DFT results

Cu<sub>2</sub>CdTiS<sub>2</sub>Se<sub>2</sub> in Fmm2 | DFT-LDA (remark: doubtful) | hole effective mass (harmonic mean over directions): 0.566 mₑ
chalcopyrite lithium indium diselenide | PET-OMat-S+D3(BJ) (machine-learned potential) | formation energy: -0.87 eV atom⁻¹